Calculations on a Sr₅Ca₂(001) slab in C2/m, no. 12 (9.1 Å slab) with DFT-PBEsol yield a DOS within ~0.2 eV of EF of 1.312 states/eV per atom. Calculations on Ga₃Al₂N₂Sb₃ in Cm, no. 8 with DFT (LDA) yield a DOS within ~0.2 eV of EF of 0.117 states/eV per atom. With WC, we obtain for a NbPt₂(110) slab in Immm, no. 71 (11.4 Å slab) a DOS within ~0.2 eV of EF of 0.694 states/eV per atom. With r2SCAN+SOC, we obtain for the (110) surface of ZrTiMoPd in F-43m (6.8 Å film) a DOS within ~0.2 eV of EF of 0.928 states/eV per atom. Calculations on the (110) surface of Ta3MoSi2 in Fmm2 (8.7 Å film) with vdW-DF3-opt2 yield a DOS within ~0.2 eV of EF of 0.722 states/eV per atom. With DFT-PBEsol, we obtain for a film with its surfaces parallel to the (110) planes of WCu₄Al₃ (~8 Å thick, outermost Al replaced by Pt) a DOS within ~0.2 eV of EF of 0.476 states/eV per atom. Calculations on an Y₆AuAg₅(001) slab in P2/m, no. 10 (7.6 Å slab) with DFT-PBEsol (remark: doubtful) yield a DOS within ~0.2 eV of EF of 1.028 states/eV per atom. Calculations on a Sc₄TiIr₅(110) slab in P4/mmm, no. 123 (8.7 Å slab) with DFT-PBEsol yield a DOS within ~0.2 eV of EF of 0.700 states/eV per atom. With r2SCAN+D3(BJ)-ATM, we obtain for an YCu₄(001) slab in I4/mmm, no. 139 (6.7 Å slab) a DOS within ~0.2 eV of EF of 0.419 states/eV per atom. With DFT-PBEsol, we obtain for a Ca₂Rh₆B(111) slab in Fm-3m, no. 225 (14.0 Å slab) a DOS within ~0.2 eV of EF of 0.764 states/eV per atom. With DFT (LDA), we obtain for a MoPd₃(100) slab in I4/mmm, no. 139 (5.7 Å slab) a DOS within ~0.2 eV of EF of 1.275 states/eV per atom. With BLYP, we obtain for a (001) film of LaIrGe2 (about 9 Å thick, with Ni for the outermost Ir) a DOS within ~0.2 eV of EF of 0.538 states/eV per atom. With DFT-HSE06, we obtain for IrCo4 in I4/mmm a DOS within ~0.2 eV of EF of 0.412 states/eV per atom, a spin polarization near EF of -38.57 % and a highest spin magnetic moment among all atomic sites of 2.104 μ_B. With r2SCAN+D3(BJ)+SOC, we obtain for a Mo₂Ru₄CuAl(11-20) slab in R-3m, no. 166 (8.5 Å slab) a DOS within ~0.2 eV of EF of 0.619 states/eV per atom. With DFT-r2SCAN, we obtain for a Co₂AgAl₄(11-20) slab in R-3m, no. 166 (5.6 Å slab) a DOS within ~0.2 eV of EF of 0.526 states/eV per atom, a spin polarization near EF of -38.69 % and a highest spin magnetic moment among all atomic sites of 1.528 μ_B. With DFT-HSE06, we obtain for Sn₃AsTe₂ in I4/mmm, no. 139 (remark: doubtful) a DOS within ~0.2 eV of EF of 0.362 states/eV per atom. With r2SCAN+rVV10, we obtain for a TaCrGaC(11-20) slab in P-3m1, no. 164 (7.5 Å slab) a DOS within ~0.2 eV of EF of 0.555 states/eV per atom, a spin polarization near EF of 27.82 % and a highest spin magnetic moment among all atomic sites of 2.604 μ_B. Calculations on Mg₃Hf₂ in R-3m, no. 166 with DFT (LDA) yield a DOS within ~0.2 eV of EF of 0.575 states/eV per atom. With DFT-PBEsol, we obtain for the (110) surface of MgLa2Al in P4/mmm (5.3 Å film) a DOS within ~0.2 eV of EF of 0.994 states/eV per atom. Calculations on a film with its surfaces parallel to the (0001) planes of InSn₃ (around 11 Å in thickness) with DFT-r2SCAN (remark: doubtful) yield a DOS within ~0.2 eV of EF of 0.485 states/eV per atom. With DFT-PBEsol, we obtain for FeCoPt in Imm2, no. 44 a DOS within ~0.2 eV of EF of 1.128 states/eV per atom, a ⟨vF⟩ of 2.734 10⁵ m/s, a spin polarization near EF of -61.41 %, a G_Hill of 84.25 GPa, a Hill-averaged Young's modulus of 225.2 GPa and a highest spin magnetic moment among all atomic sites of 2.700 μ_B. Calculations on a CmO₂(311) slab in Fm-3m, no. 225 (9.7 Å slab) with DFT-PBEsol (remark: doubtful) yield a DOS within ~0.2 eV of EF of 0.656 states/eV per atom and a spin polarization near EF of 100 %. With MVS, we obtain for a film with its surfaces parallel to the (0001) planes of dicobalt triselenide (Co₂Se₃) (around 10 Å in thickness) (remark: doubtful: the cells may differ in a second way, such as a distortion that only some of them made, so their differences needn't come from the stated change) a DOS within ~0.2 eV of EF of 0.690 states/eV per atom. Calculations on the (001) surface of Mg2Au3Ag4 in C2/m (8.1 Å film) with DFT-PBEsol yield a DOS within ~0.2 eV of EF of 0.342 states/eV per atom.